Simulation summary

amorphous In-Zn oxide (In:Zn = 2:1), In atom (neighbours O at 2.05, 2.11, 2.12, 2.20 and 2.33 Å; nearest metal Zn at 3.03 Å; 2.74 Å from the defect) at interstitial H (charge +1; as a hydroxyl; nearest metals In at 2.6 Å, In at 2.6 Å, In at 2.7 Å, Zn at 2.8 Å and Zn at 2.9 Å) by r2SCAN (remark: not checked against measurements; a learned potential made the glass; without the cell's charged background, about 0.2 eV higher per unit of positive charge; with the core hole its sign may differ) → initial-state In 1s core-level shift (CLS) from the mean In binding energy in the defect-free film 0.33 eV, In 1s binding energy shift without final-state effects, relative to the same atom in the absence of the defect 0.48 eV
non-crystalline In–Ga–Zn oxide with [In]:[Ga]:[Zn] = 1:4:1, O atom (of a hydroxyl; neighbours Ga at 1.98 Å (which has 5 O), In at 2.29 Å (6 O); H at 0.966 Å; 0.97 Å from the defect) at interstitial H (charge -1; as a hydroxyl; nearest metals Ga at 2.4 Å, Ga at 2.4 Å, Ga at 2.5 Å, In at 2.6 Å and Ga at 2.8 Å) by LAK ΔSCF on r2SCAN geometries (remark: a learned potential made the glass; metals trap two of the electrons, and in HSE06 such forms are almost never as stable as charge +1; includes a lasting rearrangement of the glass; without the cell's charged background, about 0.2 eV higher per unit of positive charge) → oxygen 1s core-level binding energy minus its mean value in the film without defects 0.86 eV
one Pd atom filling a single Cu vacancy 1.0 Å beneath the Al-terminated (001) facet of CuAl2 (θ) by rev-vdW-DF2 → signed vertical distance of Pd above the clean slab's top atoms -0.85 Å, distance of Pd from the ideal lattice position 0.13 Å, Pd–Al nearest-neighbour distance 2.53 Å, Pd–Cu nearest-neighbour distance 2.61 Å, net Bader charge of Pd -2.75 e, maximal displacement magnitude among host atoms 0.14 Å
alpha-quartz SiO2, nearest-neighbor Na_i–B_Si pair, charge-state-specific ground-state geometry by r2SCAN (remark: not checked against measurements) → (+/0) level relative to the valence band maximum 0.27 eV, pressure coefficient of ε(+1/0) − EV -47 meV/GPa, ∂(E_CBM − ε(+1/0))/∂P 140 meV/GPa
non-crystalline In–Ga–Zn oxide with [In]:[Ga]:[Zn] = 4:1:1, O atom (bonded to 2 In and 1 Ga at 1.79 to 2.14 Å), undefected host, quenched structure no. 7 by r2SCAN with semicore states (remark: such values missed their lab check; a learned potential made the glass) → C_Q(¹⁷O) 5.40 MHz
4H-SiC (P63mc), B on C's site next to vanadium (V, which isn't a vacancy) on Si's site, in its lowest form at each charge by DD-r2SCAN (remark: not checked against measurements) → defect relaxation volume for q = 0 6.1 Å3, strain derivative of the formation energy in charge state 0 under tensile biaxial strain in the (001) plane -242 meV/%, ∂E_form/∂ε for [100] uniaxial loading with free lateral relaxation, tensile strain positive, charge 0 -96 meV/%
Al3Sc (Pm-3m), L1_2 structure, at 2 GPa hydrostatic tension, uniaxial tension along [100], other stresses relaxed, stress and strain measured from the hydrostatically stretched state by PBEsol (remark: past the first instability in r2SCAN) → true stress σ at a tensile strain of 27.5% 16.5 GPa, true stress σ at a tensile strain of 30% 16.4 GPa, true stress σ at a tensile strain of 32.5% 16.2 GPa, true stress σ at a tensile strain of 35% 15.9 GPa
gaseous Ir(hfac)(C2H4), name: (ethylene)(hexafluoroacetylacetonato)iridium by G0W0@ωB97X-D3(BJ)//ωB97X-D3(BJ) (remark: not checked against measurements) → ionization energy of occupied level 7, counted from the highest, degenerate levels grouped 12.3 eV, ionization energy of occupied level 8, counted from the highest, degenerate levels grouped 13.0 eV, ionization energy of occupied level 9, counted from the highest, degenerate levels grouped 13.0 eV, ionization energy of occupied level 10, counted from the highest, degenerate levels grouped 14.9 eV, ionization energy of occupied level 11, counted from the highest, degenerate levels grouped 15.1 eV, ionization energy of occupied level 12, counted from the highest, degenerate levels grouped 15.2 eV
bare (0001)-oriented cobalt surface, C atom (in CH3; bonded to 3 H, and to 3 Co of the surface) of reacted AlHMe2 (split into CH3Al (on Co), H (on Co) and CH3 (on Co)), adsorbate coverage of 1.19 per nm² by r2SCAN ΔSCF on r2SCAN+rVV10 geometries (remark: not checked against measurements; other products may be lower) → core-level C 1s binding-energy shift (relative to C bonded to 3 H and Al in gaseous AlHMe2, after adding the adsorbate-free surface's work function) -0.85 eV, initial-state part of the C 1s shift (relative to C bonded to 3 H and Al in gaseous AlHMe2, after adding the adsorbate-free surface's work function) 2.41 eV, final-state (screening) part of the C 1s shift (relative to C bonded to 3 H and Al in gaseous AlHMe2, after adding the adsorbate-free surface's work function) -3.26 eV
monoclinic ZrO2 (P21/c), Mn_Zr center, charge -2, spin 5/2, about C1 symmetry, nucleus: Zr with 7 O at 1.97 to 2.33 Å, 3.85 Å from the atom with the most spin by HSE06 (remark: hardly checked against measurements for such a metal; the isotropic part lacks core polarization) → ⁹¹Zr anisotropic hyperfine coupling constant b (A∥ = a + 2b) -0.18 MHz
perovskite BaZrO3 with 1 Ga substituting for Zr and 1 H interstitial per 8 formula units, most stable configuration found, fully relaxed, P1 symmetry, pseudocubic a ≤ b ≤ c, clamped single-domain values at 0 K by PBEsol (remark: the same calculation in r2SCAN+rVV10 missed its lab check; its symmetry isn't settled) → mean zero-frequency dielectric permittivity ε(0) 48.0, static k-value in the a direction 45.4, static εr along b 52.9, static dielectric constant along c 45.7
gaseous Se(SiH3)Cl, name: chloro(silyl)selenium by G0W0@ωB97X-D3(BJ)//ωB97X-D3(BJ) → ionization energy of occupied level 1, counted from the highest, degenerate levels grouped 9.3 eV, ionization energy of occupied level 2, counted from the highest, degenerate levels grouped 10.9 eV, ionization energy of occupied level 3, counted from the highest, degenerate levels grouped 12.5 eV, ionization energy of occupied level 4, counted from the highest, degenerate levels grouped 12.8 eV, ionization energy of occupied level 5, counted from the highest, degenerate levels grouped 13.3 eV, ionization energy of occupied level 6, counted from the highest, degenerate levels grouped 13.5 eV
bare Cu(111), band of the skeletal bend at C bonded to Mo and O (mixed with the skeletal bend at Mo bonded to five C and four Cu; the 3rd highest in wavenumber of 3 such; 3 modes per cell) at the reacting site after the step Mo(CO)6 → Mo(CO)5* + CO*, 0.9 nm² cell by PBEsol (remark: such values missed their lab check in r2SCAN+rVV10; the product may have lower forms) → intensity-weighted mean harmonic frequency 353 1/cm
ferroelectric orthorhombic HfO2, nearest-neighbor Y_Hf–C_O pair, charge 0, spin 1/2, on the O site with 4 Hf at a mean 2.18 Å, about C1 symmetry, nucleus: Hf with 7 O at 1.99 to 2.26 Å, 4.54 Å from the atom with the most spin by HSE06 (remark: the electron may be partly the host's own) → site spin magnetisation (Voronoi-cell integration) 0.004 electrons, d contribution to the site's PAW-sphere spin magnetisation 0.004 electrons
a-InGaZnO4 (cooling rate 270 K/ps), In atom (with a share of the trapped electrons; neighbours O at 2.09, 2.16, 2.23 and 2.49 Å; nearest metal In at 2.75 Å; 3.03 Å from the defect) at interstitial H (charge -1; as a hydroxyl; nearest metals Zn at 2.3 Å, Zn at 2.4 Å, In at 3.0 Å, Ga at 3.0 Å and In at 3.0 Å) by HSE06 ΔSCF on r2SCAN geometries (remark: not checked against measurements; a learned potential made the glass; metals trap two of the electrons, and in HSE06 such forms are almost never as stable as charge +1; without the cell's charged background, about 0.2 eV higher per unit of positive charge) → indium 3d core-level binding energy minus its mean value in the film without defects 0.00 eV
W2C (P-31m), Fe_C center, most stable of the symmetry-inequivalent sites, chemical-potential limits from the pure elements or the onset of spontaneous vacancies, other compounds neglected by r2SCAN (remark: not checked against measurements) → heat of solution of bulk iron at the W-rich limit 3.81 eV, heat of solution of bulk iron at the C-rich limit 3.89 eV
tetragonal SrTiO3, nearest-neighbor H_i–Vac_O pair, charge +1, Cs but nearly C2v symmetry, local vibrational mode: the 3rd highest of 3, a bend or wag of H across its bonds to Ti and Ti by r2SCAN (remark: the perfect host has unstable modes in r2SCAN; the H fills the vacancy; may lie within the host's longitudinal optical band) → harm. freq. 865 1/cm, harmonic vibrational frequency (70-site supercell, single k-point) 867 1/cm
reaction CoCp2* → Co(Cp)* + (Cp)* on Co/Si-terminated CoSi(100) precovered with 1.9 (Cp) per nm², 1.56 nm² of surface per periodic cell by RPBE//rev-vdW-DF2 (remark: a lower path may have been missed; DFT didn't follow the whole path) → barrier height from the adsorbed reactant to the transition state 2.49 eV, transition-state energy relative to the gas-phase reactant 2.49 eV
amorphous hydrogenated silicon-rich nitride (SiN:H) with 13 atomic percent hydrogen (simulation cell Si52N56H16), reaction Si-Si + NH3 → Si-NH2 + H-Si of one molecule with one Si-Si bond, one bond selected for low TS energy, r = 2.6 Å, CN(attacked Si) = 2 N + 2 Si, CN(leaving Si) = 1 N + 3 Si, angles to the bond at the leaving atom 109°, 112° and 126° by rev-vdW-DF2 on r2SCAN+rVV10 geometries (remark: the same calculation in r2SCAN+rVV10 missed its lab check on reaction energies; the glass is a bond-switching model) → ΔEr with respect to the isolated gas molecule and the empty glass host (exothermic if < 0) -0.33 eV
TS of the protolysis HfF4(g) + CH3CH(CH3)OH(g) → Hf(CH3CH(CH3)O)F3(g) + HF(g), on the singlet potential energy surface by ωB97X-D3(BJ) → imaginary frequency ν‡ (absolute value) 84 1/cm, total Hirshfeld charge of the reactant 1 fragment -0.08 e
Nb3Al (Pm-3n), freestanding 1.76-nm-thick (100)-oriented thin film, slab of 13 atomic layers ending in aluminum/niobium planes on both sides by r2SCAN (remark: not checked against measurements; magnetic here, unlike the bulk, perhaps spuriously) → energy per atom relative to the bulk crystal at 0 K (excess atoms referenced to Al metal) 0.244 eV atom⁻¹, nominal-area surface energy γ (0 K, excess atoms at the chemical potential of bulk Al metal) 1.95 J/m^2
gaseous Cu(acac)(CO), name: (acetylacetonato)(carbonyl)copper by binary-encounter-Bethe (BEB) theory on G0W0 levels//ωB97X-D3(BJ) (remark: not checked against measurements) → electron-impact ionization rate constant (Maxwellian EEDF, Te = 2 eV) 6.1e-16 m³/s, electron-impact ionization rate constant (Maxwellian EEDF, Te = 3 eV) 4.3e-15 m³/s, electron-impact ionization rate constant (Maxwellian EEDF, Te = 5 eV) 2.6e-14 m³/s, electron-impact ionization rate constant (Maxwellian EEDF, Te = 10 eV) 1.4e-13 m³/s
beta-Ga2O3 (C2/m), Se_O center, O site with Ga coordination number 3 and average bond distance 1.91 Å, supercell moment 0 μB for charge +2, 1 μB for charge +1 by DD-r2SCAN (remark: a lower electronic state was found; one charge is never the lowest (negative U); one vibration describes it poorly; such values missed their lab check) → Huang–Rhys factor in charge state +2, starting from the geometry of charge state +1 45, effective mode energy in charge state +2, one-dimensional +2/+1 configuration coordinate 54 meV, Huang–Rhys factor in charge state +1, starting from the geometry of charge state +2 69, effective mode energy in charge state +1, one-dimensional +2/+1 configuration coordinate 33 meV
non-crystalline In–Ga–Zn oxide with [In]:[Ga]:[Zn] = 2:3:1, O atom (bonded to 1 In, 1 Ga and 1 Zn; 2.43 Å from the defect) at an O vacancy (charge +2; the missing O was bonded to 1 In, 1 Ga and 1 Zn; nearest metals Zn at 1.7 Å, Ga at 1.9 Å, In at 2.3 Å, Ga at 3.5 Å and Ga at 3.8 Å) by r2SCAN (remark: such values missed their lab check; a learned potential made the glass) → C_Q(¹⁷O) 4.20 MHz, asymmetry parameter η of the electric field gradient tensor 0.51
individual Ti atom on the (211) surface of Mo by RPBE (remark: the same calculation in r2SCAN+rVV10 missed its lab check on metal adatoms) → E_ads (vs. isolated atom, negative = bound) -5.021 eV
amorphous In-Ga-Zn oxide (In:Ga:Zn = 3:2:1), O atom (bonded to 4 In at 2.14 to 2.23 Å), defect-free, quenched sample 3 by LAK on r2SCAN geometries (remark: such values missed their lab check; a learned potential made the glass) → C_Q(¹⁷O) -1.45 MHz
thermal ALD of ScSi on Sc/Si-terminated ScSi(010) (axes c < a < b) from Sc(N(CH3)2)3, then SiH2I2, doses: 10 Pa for 2 s then 100 Pa for 10 s, with 5 s purges by a mean-field microkinetic model on optB88-vdW//rev-vdW-DF2 (worse than guessing on published processes) (remark: this model missed its lab check; the model has no silicide that is richer in Si; growth from the precursor alone may be false; the model has no sink for the precursor's carbon, so any that stays limits growth; some by-products' volatility is assumed; saturation is unsure, as dense layers rebuild the surface; no growth of ScSi, with solid SiC favoured; that may be false, as this functional puts deposition too far uphill) → net Sc deposition per ALD cycle at 100 °C 0.00 atoms/nm², net Sc deposition per ALD cycle at 200 °C 0.00 atoms/nm²
amorphous In-Ga oxide (In:Ga = 2:1), O atom (bonded to 3 In and 1 Ga; 2.45 Å from the defect) at an O vacancy holding one H (charge -1; as H on metal; the missing O was bonded to 2 In and 2 Ga; nearest metals In at 1.9 Å, Ga at 2.1 Å, In at 2.2 Å, Ga at 2.3 Å and Ga at 3.4 Å) by r2SCAN (remark: such values missed their lab check; a learned potential made the glass; it may ionize in a larger cell; metals trap two of the electrons, and in HSE06 such forms are almost never as stable as charge +1; includes a lasting rearrangement of the glass) → C_Q(¹⁷O) 4.18 MHz, asymmetry parameter η of the electric field gradient tensor 0.04
non-crystalline In–Ga–Zn oxide with [In]:[Ga]:[Zn] = 5:1:6, In atom (bonded to 6 O; 3.63 Å from the defect) at an O vacancy (charge +2; the missing O was bonded to 1 In and 2 Zn; nearest metals In at 2.2 Å, Zn at 2.7 Å, Zn at 2.8 Å, Zn at 2.8 Å and Zn at 3.0 Å) by r2SCAN (remark: not checked against measurements; a learned potential made the glass; includes a lasting rearrangement of the glass; without the cell's charged background, about 0.2 eV higher per unit of positive charge; with the core hole its sign may differ) → initial-state In 1s core-level shift (CLS) from the mean In binding energy in the defect-free film -0.07 eV, In 1s binding energy shift without final-state effects, relative to the same atom in the absence of the defect 0.04 eV
Pb adatom on free-standing 1H-MoSe2 monolayer with a MoSe_3 vacancy cut from the upper face, one Mo removed with three of its Se neighbours by RPBE on r2SCAN+rVV10 geometries (remark: the same calculation in r2SCAN+rVV10 missed its lab check) → adsorption energy at the most stable site, relative to the isolated atom (positive = bound) 2.21 eV, energy at the penetration transition state, referenced to the free atom -1.26 eV, energy at the most stable site relative to an adatom on the pristine sheet -1.66 eV, transition-state energy for passing through the sheet, relative to an adatom on the pristine sheet -0.71 eV
wurtzite AlN (P63mc), Hf on Al's site next to Hf on Al's site, charge -1, spin 1/2, about Cs symmetry, nucleus: Hf with 5 N at 2.04 to 2.93 Å, part of the defect and with the most spin, mean of 2 alike by r2SCAN on HSE06 geometries (remark: hardly checked against measurements for such a metal; the orbital term is left out, and may be large; the isotropic part lacks core polarization) → isotropic component of the ¹⁷⁷Hf hyperfine tensor -1.46 MHz, ¹⁷⁷Hf anisotropic hyperfine parameter b (A∥ = a + 2b) -5.73 MHz
interstitial H in amorphous In-Ga-Mg-O with an In:Ga:Mg atomic ratio of 1:1:1, Δμ = 0 relative to ½H2, EF = CBM, sample 3 with 154 atoms by DD-PBE0 (remark: a learned potential made the glass; not checked against measurements; includes a lasting rearrangement of the glass) → E_form at the most stable site (OH beside 2 trapped e⁻, q = -1) -0.55 eV